Computed values

Within PBEsol, Ti2FeN (space group R-3m) is found to have a heat of formation of -1.00 eV/atom. TiFeNiZn (space group F-43m) (lattice fixed to that of TiFeNiAl) was studied in PBEsol, where its K_0 equals 180 GPa. Within r²SCAN, YScN2 (space group C2/m) is found to have a calculated lowest direct band-gap energy E_dir of 1.028 eV. Within SOGGA, Sn3Sc2Se6 (space group P-31m) (remark: doubtful: it includes the strain energy of another functional's geometry) is found to have a heat of formation of -0.92 eV/atom.